Calculated properties

compound	system	functional	remark	initial-state Zn 1s binding-energy shift (relative to its element's mean in the defect-free film) [eV]	initial-state Zn 1s binding-energy shift (relative to the same atom without the defect) [eV]
a-GaZnO (Ga:Zn = 1:5)	Zn atom (bonded to 3 O; to 4 O without the defect; 2.48 Å from the defect) at an O vacancy (charge 0; the missing O was bonded to 2 Ga and 1 Zn; nearest metals Ga at 1.6 Å, Ga at 1.8 Å, Zn at 2.5 Å, Zn at 3.0 Å and Zn at 3.4 Å)	r2SCAN	not checked against measurements; a learned potential made the glass; with the core hole its sign may differ	0.84	0.93
a-GaZnO (Ga:Zn = 1:2)	Zn atom (bonded to 3 O; to 4 O without the defect; 1.63 Å from the defect) at an O vacancy with one H 2.4 Å away (charge -1; as H on metal; the missing O was bonded to 1 Ga and 3 Zn; the metals nearest to the vacant site are Zn at 1.6 Å, Ga at 1.8 Å, Zn at 2.0 Å, Zn at 2.5 Å and Zn at 3.5 Å)	r2SCAN	not checked against measurements; a learned potential made the glass; metals trap two of the electrons, and in HSE06 such forms are almost never as stable as charge +1; without the cell's charged background, about 0.2 eV higher per unit of positive charge; with the core hole its sign may differ	0.54	0.68
amorphous indium gallium zinc oxide with an atomic ratio of In:Ga:Zn = 1:3:2	Zn atom (bonded to 4 O; 2.77 Å from the defect) at interstitial H (charge -1; as a hydroxyl; nearest metals Ga at 2.4 Å, Ga at 2.7 Å, Ga at 2.7 Å, In at 2.7 Å and In at 2.8 Å)	r2SCAN	not checked against measurements; a learned potential made the glass; metals trap two of the electrons, and in HSE06 such forms are almost never as stable as charge +1; without the cell's charged background, about 0.2 eV higher per unit of positive charge; with the core hole its sign may differ	0.23	0.07
a-GaZnO (Ga:Zn = 1:1)	Zn atom (bonded to 4 O; 3.01 Å from the defect) at an O vacancy holding two H (charge 0; as two H on metals; the missing O was bonded to 2 Ga and 1 Zn; nearest metals Ga at 1.7 Å, Ga at 2.0 Å, Zn at 2.4 Å, Zn at 3.0 Å and Zn at 3.3 Å)	r2SCAN	not checked against measurements; a learned potential made the glass; with the core hole its sign may differ	-0.06	0.14
amorphous In-Ga-Zn oxide (In:Ga:Zn = 5:1:6)	Zn atom (bonded to 4 O; 2.78 Å from the defect) at an O vacancy (charge +2; the missing O was bonded to 1 In and 2 Zn; nearest metals In at 2.2 Å, Zn at 2.7 Å, Zn at 2.8 Å, Zn at 2.8 Å and Zn at 3.0 Å)	r2SCAN	not checked against measurements; a learned potential made the glass; includes a lasting rearrangement of the glass; without the cell's charged background, about 0.2 eV higher per unit of positive charge; with the core hole its sign may differ	0.76	0.67
amorphous indium gallium zinc oxide with an atomic ratio of In:Ga:Zn = 1:1:2	Zn atom (neighbours O at 1.94, 1.99 and 2.04 Å; H at 1.64 Å; nearest metal Zn at 2.70 Å; 1.64 Å from the defect) at an O vacancy with one H 2.1 Å away (charge -1; as H on metal; the missing O was bonded to 2 Ga and 1 Zn; the metals nearest to the vacant site are Ga at 1.4 Å, Ga at 1.4 Å, Zn at 2.1 Å, In at 3.1 Å and Zn at 3.1 Å)	r2SCAN	not checked against measurements; a learned potential made the glass; metals trap two of the electrons, and in HSE06 such forms are almost never as stable as charge +1; without the cell's charged background, about 0.2 eV higher per unit of positive charge; with the core hole its sign may differ	0.37	0.47
a-InZnO (In:Zn = 1:3)	Zn atom (bonded to 4 O; 3.84 Å from the defect) at an O vacancy with one H 3.7 Å away (charge -1; as H on metal; the missing O was bonded to 4 Zn; the metals nearest to the vacant site are Zn at 1.3 Å, Zn at 1.7 Å, Zn at 1.7 Å, Zn at 2.8 Å and In at 3.3 Å)	r2SCAN	not checked against measurements; a learned potential made the glass; it may ionize in a larger cell; metals trap two of the electrons, and in HSE06 such forms are almost never as stable as charge +1; includes a lasting rearrangement of the glass; without the cell's charged background, about 0.2 eV higher per unit of positive charge; with the core hole its sign may differ	0.01	-0.15
amorphous indium gallium zinc oxide with an atomic ratio of In:Ga:Zn = 2:1:3	Zn atom (bonded to 4 O; to 5 O without the defect; 3.86 Å from the defect) at an O vacancy holding one H (charge -1; as H on metal; the missing O was bonded to 3 In and 1 Zn; nearest metals In at 2.0 Å, In at 2.1 Å, Zn at 2.4 Å, Zn at 3.2 Å and Zn at 3.2 Å)	r2SCAN	not checked against measurements; a learned potential made the glass; it may ionize in a larger cell; metals trap two of the electrons, and in HSE06 such forms are almost never as stable as charge +1; includes a lasting rearrangement of the glass; without the cell's charged background, about 0.2 eV higher per unit of positive charge; with the core hole its sign may differ	-0.18	0.06
amorphous In-Zn oxide (In:Zn = 1:1)	Zn atom (bonded to 4 O; 3.96 Å from the defect) at an O vacancy (charge +2; the missing O was bonded to 4 In; nearest metals In at 1.7 Å, In at 2.5 Å, In at 2.7 Å, In at 2.7 Å and Zn at 3.5 Å)	r2SCAN	not checked against measurements; a learned potential made the glass; the structure isn't a minimum in HSE06; without the cell's charged background, about 0.2 eV higher per unit of positive charge; with the core hole its sign may differ	0.39	0.24
amorphous InGaZnO4	Zn atom (bonded to 4 O; to 5 O without the defect; 2.50 Å from the defect) at an O vacancy with one H 4.2 Å away (charge -1; as H on metal; the missing O was bonded to 2 In, 1 Ga and 1 Zn; the metals nearest to the vacant site are In at 1.6 Å, In at 2.0 Å, Zn at 2.2 Å, Ga at 3.3 Å and Ga at 3.4 Å)	r2SCAN	not checked against measurements; a learned potential made the glass; metals trap two of the electrons, and in HSE06 such forms are almost never as stable as charge +1; without the cell's charged background, about 0.2 eV higher per unit of positive charge; with the core hole its sign may differ	0.06	0.21